Sc3Se4 (space group R3m, No. 160)
functional: r2SCAN, from the optical spectrum
plasma energy of the free electrons: 2.41 eV

Ag2NaTe2 (space group P-3m1, No. 164)
functional: r2SCAN, from the optical spectrum
plasma energy of the free electrons: 2.78 eV